Fe4UC4 in I4/m, #87 by PBEsol+SOC (remark: doubtful: a missing or small moment may come from starting with too little spin, or none) → net magnetization 0.0 μ_B/atom